Computed values

At the PBEsol level, Fe9Pt2Ni (P4/mmm) shows a density of electronic states g(E) within roughly 0.4 eV on either side of the Fermi level of 0.954 states/eV per atom, a spin polarisation near the Fermi level of -53.29 % and a highest spin magnetic moment among all atomic sites of 2.819 μ_B.
At the PBEsol level, Ag6Cu6Sn3Sb (Pmm2) ((001)-plane biaxial strain: -1.5%) (remark: doubtful) shows a density of electronic states g(E) within roughly 0.4 eV on either side of the Fermi level of 0.263 states/eV per atom and an E_strain of 1.747 meV atom⁻¹.
According to PBEsol, CoH3 (R-3c) has a density of electronic states g(E) within roughly 0.4 eV on either side of the Fermi level of 0.304 states/eV per atom.
According to r2SCAN+D3(BJ), AlBAs2 (P-6m2) has a density of electronic states g(E) within roughly 0.4 eV on either side of the Fermi level of 0.329 states/eV per atom.
According to PBE+D3(BJ), AuInCl4 (R-3m) (remark: doubtful) has a density of electronic states g(E) within roughly 0.4 eV on either side of the Fermi level of 0.942 states/eV per atom.
At the r2SCAN level, NbMo3N4 (P-6m2) (P-6m2 site ordering, fraction of unlike pairs = 12%) shows a density of electronic states g(E) within roughly 0.4 eV on either side of the Fermi level of 0.437 states/eV per atom and an energy difference ΔE with respect to the P-3m1 ordered configuration of -0.153 meV atom⁻¹.
According to r2SCAN+D3(BJ)-ATM+SOC, pyrite-type iridium oxide (remark: doubtful) has a density of electronic states g(E) within roughly 0.4 eV on either side of the Fermi level of 0.578 states/eV per atom.
At the PBEsol level, MnFe2Co4Ni5 (Pmmm) (under 4 GPa pressure) shows a density of electronic states g(E) within roughly 0.4 eV on either side of the Fermi level of 1.047 states/eV per atom, a spin polarisation near the Fermi level of -10.41 % and a highest spin magnetic moment among all atomic sites of 2.664 μ_B.
According to PBEsol, nickel indium sulfide (NiIn2S4) (Fd-3m) (remark: not the ground state) has a density of electronic states g(E) within roughly 0.4 eV on either side of the Fermi level of 0.648 states/eV per atom, a spin polarisation near the Fermi level of -29.51 % and a highest spin magnetic moment among all atomic sites of 0.814 μ_B.
According to SCAN, HfTi3Si4 (Pmmn) has a density of electronic states g(E) within roughly 0.4 eV on either side of the Fermi level of 0.494 states/eV per atom.
At the LAK level, RhBi2 (P21/c) (-3% biaxial strain in the (001) plane) shows a density of electronic states g(E) within roughly 0.4 eV on either side of the Fermi level of 0.290 states/eV per atom.
According to LDA, V2S3Se (P-6m2) (P-6m2 site ordering, fraction of unlike pairs = 15%) has a density of electronic states g(E) within roughly 0.4 eV on either side of the Fermi level of 0.665 states/eV per atom, a spin polarisation near the Fermi level of -9.19 % and a highest spin magnetic moment among all atomic sites of 0.604 μ_B.
At the PBEsol level, V5SnN6 (C2/m) shows a density of electronic states g(E) within roughly 0.4 eV on either side of the Fermi level of 0.693 states/eV per atom.
At the PBE level, tin ditelluride (SnTe2) (Fd-3m) shows a density of electronic states g(E) within roughly 0.4 eV on either side of the Fermi level of 0.635 states/eV per atom.
At the PBEsol level, Al3Ga3N4As2 (Amm2) (under 20 GPa pressure) shows a density of electronic states g(E) within roughly 0.4 eV on either side of the Fermi level of 0.192 states/eV per atom.
At the revTPSS level, WNb3S7Se (P3m1) (+1% (0001) biaxial strain, out-of-plane dimension fixed) (remark: doubtful) shows a density of electronic states g(E) within roughly 0.4 eV on either side of the Fermi level of 0.526 states/eV per atom.
According to SCAN, NbTi2W3N6 (P3m1) has a density of electronic states g(E) within roughly 0.4 eV on either side of the Fermi level of 0.388 states/eV per atom.
At the LDA level, fcc platinum shows a density of electronic states g(E) within roughly 0.4 eV on either side of the Fermi level of 1.559 states/eV per atom.
At the PBE level, MgAl2 (Fmmm) shows a density of electronic states g(E) within roughly 0.4 eV on either side of the Fermi level of 0.411 states/eV per atom.
According to optB88-vdW, TaMoS2Se2 (P3m1) has a density of electronic states g(E) within roughly 0.4 eV on either side of the Fermi level of 0.355 states/eV per atom.
At the PBE+D3 level, arsenic (As) (C2/m) shows a density of electronic states g(E) within roughly 0.4 eV on either side of the Fermi level of 0.385 states/eV per atom, a GH of 40.29 GPa, a VRH Young's modulus of 103.7 GPa and a Poisson's ratio (Hill) of 0.287. In the lab, As (R-3m) shows a Young's modulus of 75.8 GPa.
According to revPBE, Hf3NbO8 (P2/m) (remark: doubtful) has a density of electronic states g(E) within roughly 0.4 eV on either side of the Fermi level of 0.255 states/eV per atom.
At the PBEsol level, TiRuO4 (P2_1/c) shows a density of electronic states g(E) within roughly 0.4 eV on either side of the Fermi level of 0.665 states/eV per atom, a spin polarisation near the Fermi level of -14.93 % and a highest spin magnetic moment among all atomic sites of 0.392 μ_B.
At the PBE level, Rb4Au7Sn2 (R-3m) (+2.25% (11-20) biaxial strain, out-of-plane dimension fixed) shows a density of electronic states g(E) within roughly 0.4 eV on either side of the Fermi level of 0.271 states/eV per atom, an E_strain of 7.034 meV atom⁻¹ and a mean in-plane stress (negative in compression) of 1.486 GPa.
At the r2SCAN level, δ-molybdenum mononitride (P6_3mc) ((0001)-plane biaxial strain: +0.75%) shows a density of electronic states g(E) within roughly 0.4 eV on either side of the Fermi level of 0.357 states/eV per atom, an E_strain of 1.984 meV atom⁻¹ and a mean in-plane stress (negative in compression) of 4.418 GPa.
At the r2SCAN level, SnCd3Zn2O6 (P3m1) shows a density of electronic states g(E) within roughly 0.4 eV on either side of the Fermi level of 0.055 states/eV per atom.
At the PBE level, Ta2TiRuO8 (P2/m) shows a density of electronic states g(E) within roughly 0.4 eV on either side of the Fermi level of 0.466 states/eV per atom.
At the PBE level, tungsten triselenide (WSe3) (P6/mmm) shows a density of electronic states g(E) within roughly 0.4 eV on either side of the Fermi level of 0.732 states/eV per atom.
According to r2SCAN, Ta2Nb2V3N7 (C2/m) has a density of electronic states g(E) within roughly 0.4 eV on either side of the Fermi level of 0.522 states/eV per atom.
At the LDA level, Ti8C5 (R-3m) shows a density of electronic states g(E) within roughly 0.4 eV on either side of the Fermi level of 0.518 states/eV per atom.
At the RPBE level, TaSiC2 (P3m1) shows a density of electronic states g(E) within roughly 0.4 eV on either side of the Fermi level of 0.354 states/eV per atom.
At the r2SCAN level, Sn4Si4C5Ge3 (Pm) ((100)-plane biaxial strain: -0.75%) shows a density of electronic states g(E) within roughly 0.4 eV on either side of the Fermi level of 0.121 states/eV per atom, an E_strain of 1.395 meV atom⁻¹ and a mean in-plane stress (negative in compression) of -1.813 GPa.